HfSn2S5Se [Cm], two-dimensional structure, 1 layer thick / rev-vdW-DF2 / electron affinity 5.87 eV
VFeBr6 [R3] / rev-vdW-DF2 (remark: not the ground state) / formation energy -0.90 eV/atom
GaBi2SbTe6, two-dimensional structure / MACE-MPA-0+D3(BJ) (machine-learned potential) (remark: doubtful: the cell and its end members may not have kept one structure) / energy of mixing from Bi3SbTe6 and Ga3SbTe6 as such sheets 18.98 meV/atom
BiSbSeTe2 [R3m] / SevenNet-l3i5+D3(BJ) (machine-learned potential) / elastic constant C44 25.85 GPa